| crystal | symmetry | theory | remark | magnetic moment [μB per atom] |
|---|---|---|---|---|
| Li2S3Si | Cmc21, orthorhombic | PBE | - | 0.00 |
| FeTaV2O8 | Cm | r2SCAN+U | - | 0.00 |
| Au3CsS2 | P-3m1, trigonal | HSE06 | - | 0.00 |
| Cr3O8Os | Cmmm, orthorhombic | r2SCAN | - | 0.00 |
| CTh8 | Fm-3m, cubic | r2SCAN+rVV10 | - | 0.00 |
| GeLaLiO4 | I-4, tetragonal | r2SCAN | - | 0.00 |
| Co2Fe2O11Sr5 | Cm, monoclinic | r2SCAN+U | - | 0.00 |
| Ag4CaSnTe4 | P-3m1, trigonal | HSEsol | - | 0.00 |
| CsP2Pd2 | C2/m, monoclinic | r2SCAN+rVV10 | - | 0.00 |
| KPdI3 | P2/m | r2SCAN | - | 0.00 |
| NaPtSi3 | I4mm | r2SCAN | - | 0.00 |
| AuInTb | P-62m, hexagonal | PBE | 4f moments left out | 0.00 |
| F4Fr2Pb | Fd-3m, cubic | r2SCAN | - | 0.00 |
| NiS2 | Pbca, orthorhombic | r2SCAN+rVV10 | - | 0.00 |
| MgCdPo2 | R3m | r2SCAN+rVV10 | - | 0.00 |
| MgMnO3 | R-3 | PBE | - | 0.00 |
| Ca3Ge2Ni7 | R-3m, rhombohedral | r2SCAN | - | 0.00 |
| Ta3B4 | Immm | PBE | - | 0.00 |
| NiS8Zr4 | P21/m, monoclinic | r2SCAN | - | 0.00 |
| MoNaO3 | Pnma, orthorhombic | r2SCAN | - | 0.00 |
| Cl3NiTl | Pnma, orthorhombic | r2SCAN+U+rVV10 | - | 0.00 |
| FeMn2O6 | Pc, monoclinic | r2SCAN+U | - | 0.44 |
| PtSnY | I41md, tetragonal | r2SCAN | - | 0.00 |
| Cl3InMn | Pm-3m, cubic | r2SCAN+U | - | 0.00 |